DFT results

formula  symmetry  functional  result
CaPbCdCl6  #174  r2SCAN+rVV10  crystal density 4.73 g/cm³; decomposition energy (negative if stable) 86 meV atom⁻¹; crystal binding energy relative to isolated atoms 3.43 eV per atom
Sr2Ni3  #164  r2SCAN meta-GGA  crystal density 4.66 g/cm³; decomposition energy (negative if stable) -19 meV atom⁻¹; crystal binding energy relative to isolated atoms 3.56 eV per atom; D(EF) 0.64 per eV per atom